Simulation summary

Crystal  Symmetry  System  Theory  Remark  Result
MgCd2HgS4  Pm  Bi_Mg defect, 1 out of 4  r²SCAN+rVV10  -  substitutional energy 4.19 eV
Ti2PtAgAl2(11-20) surface  P-6m2  film 6.6 angstroms in thickness  PBEsol  -  DOS near E_F (about ±0.2 eV) 1.005 states/eV per atom
Cu4ZnCdAl2Te8  Amm2  -  r²SCAN-L  -  DOS near E_F (about ±0.4 eV) 0.493 states/eV per atom
V5Al(100) surface  Cmmm  film 4.3 angstroms in thickness  HSE12s  -  work function 4.80 eV
Mn2Fe2Pd5PtNi6  Fmmm  -  SOGGA11  -  calculated bandgap 0.00 eV
Ir5InAl4  P4/mmm  -  r²SCAN+SOC  -  DOS near E_F (about ±0.2 eV) 0.233 states/eV per atom
AuAgBiSe3  P21/m  -  PBEsol  -  closest atom–atom distance 2.494 Å
CV2  P-3m1  Ir_V defect, 1 out of 18  HSE06  -  substitutional energy 1.05 eV
Th2N2Se(11-20) surface  P-3m1  film 6.0 angstroms in thickness  r²SCAN+SOC  -  EA 2.30 eV
Ga6P4AsSb  Pm  Si_As defect, 1 out of 4  r²SCAN+D4  -  substitutional energy 1.26 eV
wurtzite InP  P6_3mc  Ti_In defect, 1 out of 24  r²SCAN  -  cell parameter a 4.162 Å; cell parameter along the c axis 6.835 Å; average distance from the dopant site to its 4 nearest neighbors 2.453 Å; volume change per atom -0.453 %
TlAuSe  C2/m  Bi substituting for Se, 1 in 12  WC  -  DOS near E_F (about ±0.4 eV) 0.140 states/eV per atom
Hf6PdAs2  P31m  neutral Hf interstitial, 27-atom cell  PBEsol  -  DOS near E_F (about ±0.4 eV) 0.688 states/eV per atom
Pt7Ag5(100) surface  P2/m  film 17.8 angstroms in thickness  BLYP  -  DOS near E_F (about ±0.2 eV) 0.906 states/eV per atom
Mg2Zn2S3Se  R3m  Ga_Zn defect (next to 4 S), 1 out of 8  r²SCAN+D4  doubtful: the moment doesn't fit the electron count, so bands are partly filled on this k-mesh  cell spin magnetic moment 0.627 Bohr magnetons; highest spin magnetic moment among all atomic sites 0.162 Bohr magnetons
Ba3In4Ge2  C2/m  (010) surface, 4.8 Å film  HSE06  -  work function 2.59 eV
Co5NiGa6  Cmmm  (010) surface, 6.0 Å film  HISS  -  magnetization M 0.74 μB/atom
Sr2Ca4La(11-20) surface  P3m1  film 5.8 angstroms in thickness  HSE06  doubtful: it includes the strain energy of another functional's geometry  specific surface energy 0.47 J/m2
ScPt5Zn4(110) surface  P4/mmm  film 6.1 angstroms in thickness  r²SCAN  -  mean nearest-neighbour (NN) spacing 2.628 Å; z_max − z_min of the slab's atomic positions 4.817 Å; closest atom–atom distance 2.548 Å
Ca8PtIn2(001) surface  C2/m  film 13.5 angstroms in thickness  PBEsol  -  work function 3.02 eV
Cs2K2CdP2  R-3m  (11-20) surface, 11.5 Å film  PBEsol  -  EA 1.97 eV
NbW3Al2N6  R3  C_N defect (site 3 of 4), with 5.56% carbon  r²SCAN  doubtful: the cells may differ in a second way, such as a distortion that only some of them made, so their differences needn't come from the stated change  DOS near E_F (about ±0.4 eV) 0.256 states/eV per atom
MnRhCoZn  F-43m  (110) surface, 6.1 Å film  r²SCAN  -  magnetization M 1.53 μB/atom
Ru2B3  P6_3/mmc  N_B defect (6-fold site), 1 out of 24  HSE06  -  substitutional energy 3.09 eV